Simulation summary

The point defect Ca(Si) in zincblende Ge0.5Si0.5 (ordered structure, neutral charge state, off-center Ca) was studied in PBEsol (remark: rough, as its electronic state depends on the k-points; rough, as an atom is too loosely held to be harmonic; rough, as it relaxed to another structure than r2SCAN's; that move may be an artifact of one k-point; rough, as its distortion may be an artifact of one k-point; sensitive to a small gap between the defect's levels), where its radial force constant for the shortest Ca–Ge contact (counting Ge atoms neighbouring Ca or its unrelaxed site) equals 4.2 eV/Å², its Ca–Ge stretching force constant for the 2nd to 3rd nearest Ge atoms among the neighbors of Ca and of its initial site equals 3.1 eV/Å², its Ca–Ge stretching force constant for the 4th nearest Ge among the neighbors of Ca and of its initial site equals 2.6 eV/Å² and its Ca–Si bond-stretching force constant k (2 closest Si among the neighbours of Ca and of its original site) equals 1.1 eV/Å².